First-principles data

Na3Li3Fe2F12 (Ia-3d)
functional: r2SCAN, Reuss's bound at 300 K
bulk modulus (Reuss bound) at 300 K calculated with r²SCAN: 40.5 GPa

Nd2Bi (I4/mmm)
functional: r2SCAN+rVV10
elastic shear modulus: 33 GPa
modulus of elasticity in tension: 83 GPa